First-principles data

The (10-10) surface plane of Zn3SSe2 [P63mc] (6.9 Å thick) was studied in PBE, where its mean distance to the nearest neighbour equals 2.356 Å, its distance between the film's outermost nuclei equals 5.110 Å and its shortest distance between two atoms equals 2.234 Å. The (100) surface plane of Co2ThSi2 [I4/mmm] (8.0 Å thick) was studied in r2SCAN, where its density of states within about 0.2 eV of the Fermi level equals 0.514 states/eV per atom and its largest spin moment on one atom equals 0.000 μB. A neutral Zn-site vacancy in ZnCd2MgO4 [Amm2] (32-atom cell, μi = μi(pure element)) was studied in LDA (remark: doubtful: it includes the strain energy of another functional's geometry), where its formation energy equals 6.45 eV. A La-for-Hf substitution in ZrHfO4 [P-4m2] (1 of 4 replaced) was studied in MACE-MPA-0+D3(BJ) (machine-learned potential), where its substitution energy equals 2.29 eV. A two-dimensional (2D) nanosheet of Bi2Te3 [R-3m] (number of layers: 3) was studied in PBE+D3, where its ionization potential equals 5.09 eV. Experimentally, Bi2Te3 (R-3m) has an ionisation energy of 5.3 eV (photoemission threshold). Within PBE, Ga3AlAs2Bi2 [Cm] is found to have a shortest distance between two atoms of 2.503 Å. HfSnS2Se2 [Pm] was studied in PBE+D3(BJ), where its formation energy equals -0.93 eV/atom. A two-dimensional (2D) nanosheet of ZrSeTe [P3m1] (number of layers: 5) was studied in PBE+D3(BJ), where its mean distance to the nearest neighbour equals 2.751 Å, its height between the outermost atoms equals 28.84 Å and its mean spacing of the layers equals 6.353 Å. Within PBEsol, a Sb-for-S substitution (site 1 of 5) in ZnS [Cm] (1 of 15 replaced) is found to have a substitution energy of 3.19 eV. Within PBE, the (100) surface plane of PdCo3 [Imm2] (6.4 Å thick) (remark: doubtful: it includes the strain energy of another functional's geometry) is found to have a surface energy of 2.38 J/m2. Within PBEsol+D3(BJ), a neutral Be interstitial in α-BeCl2 [Ibam] (30-atom cell, Be-rich) (remark: doubtful: it includes the strain energy of another functional's geometry) is found to have a formation energy of 2.87 eV. SnTiSr2O6 [I4/m] was studied in SevenNet-l3i5 (machine-learned potential), where its volume equals 13.0 Å³/atom. LaSi2NbO8 [I-4m2] was studied in PBE0@PBE, where its calculated band gap equals 4.98 eV. WNbSe3Te [P3m1] was studied in PBE (remark: doubtful: the average over energy may be far from the value at the Fermi level itself, and can even change the other way), where its density of states within about 0.4 eV of the Fermi level equals 0.457 states/eV per atom. The (010) surface of Ni2CuSn [Ama2] (9.2 Å film) was studied in r2SCAN+rVV10, where its density of states within about 0.2 eV of the Fermi level equals 0.692 states/eV per atom. A two-dimensional (2D) nanosheet of TiZr3Se8 [Pmm2] (1-layer-thick film) was studied in LDA (remark: doubtful), where its electron affinity equals 5.62 eV. Within LDA, YLaLu2B16 [Pm] is found to have a calculated band gap of 0.00 eV. A neutral Na-site vacancy in NaSi2N3 [Cm] (simulation box of 36 atoms) was studied in PBEsol (remark: doubtful: it relaxed to a cell whose proportions differ from the given one's by over 8%), where its net spin moment of the cell equals 0.303 μB and its largest spin moment on one atom equals 0.031 μB. Pt4NaKSe3S3 [Cm] was studied in MACE-MPA-0 (machine-learned potential), where its shear modulus (Hill average) equals 9.87 GPa, its Young's modulus (Hill average) equals 25.74 GPa, its highest zone-centre vibration of the computed cell equals 317.4 cm⁻¹ and its energy of mixing from K2Pt4Se3S3 and Na2Pt4Se3S3 in the Cm structure equals 7.464 meV/atom. Within PBE, ScLi3 [Pm-3m] (remark: doubtful: the cell and its end members may not have kept one structure) is found to have an energy of mixing from Sc and Li in the Fm-3m structure of 251.7 meV/atom. Within r2SCAN, Pt2CoSi6 [Immm] (remark: doubtful: it includes the strain energy of another functional's geometry) is found to have a formation energy of -0.45 eV/atom. Within PBE, a two-dimensional (2D) nanosheet of HfSeTe [P3m1] (1-layer-thick film) is found to have a work function of 4.82 eV. Within SevenNet-l3i5 (machine-learned potential), a neutral O-site vacancy (next to 3 Mg and 1 Zn) in ZnMgO2 [P3m1] (36-atom cell, μi = μi(pure element)) is found to have a formation energy of 5.72 eV. Within PBEsol, Al2In3P5 [I-4m2] (remark: doubtful) is found to have a static dielectric constant of 12.5. Within PW91, Ga2Tl2Te3Se [Fmm2] (remark: doubtful: the gap is so narrow that the bands may be inverted) is found to have an electron effective mass of 0.14 m_e. Within PBEsol, a two-dimensional (2D) nanosheet of AlN is found to have a mean distance to the nearest neighbour of 1.799 Å, a height between the outermost atoms of 0.000 Å and a mean distance from Al to its 3 nearest neighbours of 1.799 Å. A film, in (001) orientation, of Ni3Fe2 (~13 Å slab cut parallel to {110} of the cubic parent structure, with Pt occupying the outermost Ni sites) was studied in r2SCAN, where its density of states within about 0.2 eV of the Fermi level equals 0.704 states/eV per atom, its spin polarisation near the Fermi level equals -59.35 % and its largest spin moment on one atom equals 3.139 μB. A Pb-for-Ag substitution in chalcopyrite InAgS2 (1 of 8 replaced) was studied in r2SCAN, where its substitution energy equals 0.99 eV. GeSi3O8 [P2/m] was studied in SevenNet-l3i5+D3(BJ) (machine-learned potential), where its shear modulus (Hill average) equals 173.8 GPa and its Young's modulus (Hill average) equals 429.2 GPa. The (110) surface of zinc-blende GaSb [F-43m] (17.6 Å film) was studied in PBEsol, where its electron affinity equals 4.16 eV. When the (110) surface of GaSb (F-43m) is measured, the electron affinity is 4.06 eV (single crystal, (110) face, photoelectric threshold minus gap). Within LDA, P substituting for C (next to 4 Nb and 2 Ta) in Ta2NbC3 [I4/mmm] (1 in 15) is found to have a density of states within about 0.4 eV of the Fermi level of 0.334 states/eV per atom. PdNi2Cs2Se4 [C2/m] was studied in PBE, where its energy of mixing from Cs2Ni3Se4 and Cs2Pd3Se4 in the Fmmm structure equals -2.639 meV/atom and its highest zone-centre vibration of the computed cell equals 293.2 cm⁻¹.